crystal & space group & case & method & remark & result \\
\hline
MgScPt & Pnma & neutral Sc-on-Mg antisite, 24-atom cell & DFT-HSE06 & - & density of states within about 0.4 eV of the Fermi level 0.526 states/eV per atom \\
RhPt2CuAl8 & P422 & Ag substituting for Pt (next to 8 Al and 2 Cu), 1 in 4 & DFT-PBEsol & - & density of states within about 0.4 eV of the Fermi level 0.417 states/eV per atom \\
Zr$_{5}$Ti$_{3}$N$_{4}$ & Pmm2 & - & r²SCAN+D3(BJ) & - & density of states within about 0.4 eV of the Fermi level 0.493 states/eV per atom \\
Sr$_{2}$MgIn$_{3}$Al$_{4}$ & P$\bar{4}$m2 & - & r²SCAN+rVV10 & - & density of states within about 0.4 eV of the Fermi level 0.244 states/eV per atom \\
TiMo$_{2}$Al$_{2}$ & P4/mbm & neutral B interstitial defect, periodic cell with 30 atoms & DFT-r2SCAN & - & density of states within about 0.4 eV of the Fermi level 0.448 states/eV per atom \\
Ag$_{2}$SnSbTe$_{4}$ & P2/m & - & DFT-r2SCAN & - & density of states within about 0.4 eV of the Fermi level 0.275 states/eV per atom \\
Ti$_{3}$VAl$_{2}$C$_{2}$ & P$\bar{3}$m1 & - & DFT-r2SCAN & - & density of states within about 0.4 eV of the Fermi level 0.427 states/eV per atom \\
UAu$_{2}$Al$_{2}$ & Cmme & - & PBEsol+D4 & not the ground state & density of states within about 0.4 eV of the Fermi level 1.668 states/eV per atom; spin polarisation near the Fermi level 67.43 %; largest spin moment on one atom 2.191 μB \\
Ti4Co7Ge3Si3 & R3m & Cu substituting for Co (12-fold site), 1 in 14 & BEEF-vdW & - & density of states within about 0.4 eV of the Fermi level 0.739 states/eV per atom \\
Ru$_{2}$CoNiAl$_{4}$ & P4/mmm & substitutional Ir on the Ru site (site 1 of 2), 1/8 substitution & DFT-PBEsol & - & density of states within about 0.4 eV of the Fermi level 0.271 states/eV per atom \\
TiPt$_{3}$Se$_{8}$ & P$\bar{3}$m1 & neutral F interstitial defect, periodic cell with 36 atoms & rVV10 & - & density of states within about 0.4 eV of the Fermi level 0.210 states/eV per atom \\
Sr$_{2}$Ca$_{4}$La & P3m1 & neutral Sr-on-La antisite defect, periodic cell with 28 atoms & DFT-r2SCAN & - & density of states within about 0.4 eV of the Fermi level 1.325 states/eV per atom \\
BaTi$_{4}$S$_{8}$ & R$\bar{3}$m & neutral Ti monovacancy (site 1 of 2), periodic cell with 26 atoms & DFT-HSE06 & - & density of states within about 0.4 eV of the Fermi level 0.328 states/eV per atom \\
Y2Au2Si3 & P21/m & - & HSEsol & - & density of states within about 0.4 eV of the Fermi level 0.229 states/eV per atom \\
LaPdGaN & P4/nmm & neutral Pd monovacancy, periodic cell with 32 atoms & r²SCAN+SOC & - & density of states within about 0.4 eV of the Fermi level 0.344 states/eV per atom \\
Pd8SbSe2 & C2/m & - & mTASK & - & density of states within about 0.4 eV of the Fermi level 0.464 states/eV per atom \\
CaTl3 & Pm-3m & neutral Tl vacancy, 32-atom cell & DFT-r2SCAN & doubtful & density of states within about 0.4 eV of the Fermi level 0.580 states/eV per atom \\
Ba$_{2}$AuSb & P4/mmm & neutral interstitial Sb, periodic cell with 32 atoms & DFT-r2SCAN & doubtful & density of states within about 0.4 eV of the Fermi level 0.393 states/eV per atom \\
Mg$_{3}$Ir$_{2}$CuIn$_{3}$ & P$\bar{6}$2m & substitutional Cd on the Mg site, 1/9 substitution & HSE03 & - & density of states within about 0.4 eV of the Fermi level 0.351 states/eV per atom \\
NiCu$_{2}$Al$_{2}$ & R3m & neutral Al-on-Cu antisite defect (next to 3 Al, 6 Cu and 3 Ni), periodic cell with 35 atoms & DFT-r2SCAN & - & density of states within about 0.4 eV of the Fermi level 0.449 states/eV per atom \\
CrSnO$_{2}$ & P6$_{3}$/mmc & substitutional Al on the Cr site, 1/8 substitution & vdW-DF2 & - & density of states within about 0.4 eV of the Fermi level 0.155 states/eV per atom; spin polarisation near the Fermi level 24.85 %; net spin moment of the cell 20.54 μB; largest spin moment on one atom 2.790 μB \\
Pd$_{2}$CuAl$_{4}$ & P4/mmm & substitutional In on the Al site, 1/16 substitution & r²SCAN+SOC & - & density of states within about 0.4 eV of the Fermi level 0.288 states/eV per atom \\
RuSn$_{3}$Pb$_{5}$ & Amm2 & - & DFT-r2SCAN & - & density of states within about 0.4 eV of the Fermi level 0.546 states/eV per atom \\
A15 Nb$_{3}$Rh & - & substitutional Ni on the Rh site, 1/8 substitution & DFT-PBEsol & - & density of states within about 0.4 eV of the Fermi level 0.943 states/eV per atom \\